formula, symmetry, case, theory, remark, result
beta-magnesium pyrovanadate, -, "Al atom occupying a Mg lattice site, site 2i at 0.01 0.29 0.08, in the growth that favours it most", r2SCAN with HSE06 band edges, further charges may be stable, energy of formation for net charge +1 with the electron chemical potential at the VBM -2.73 eV; energy of formation for net charge 0 with the electron chemical potential at the VBM 0.47 eV
SrAs₂O₆, P-31m, "Ni atom occupying an As lattice site, in the growth that favours it most", r2SCAN with HSE06 band edges, -, energy of formation for net charge 0 with the electron chemical potential at the VBM 2.61 eV; energy of formation for net charge -1 with the electron chemical potential at the VBM 4.61 eV; energy of formation for net charge -2 with the electron chemical potential at the VBM 9.03 eV; energy of formation for net charge -3 with the electron chemical potential at the VBM 14.20 eV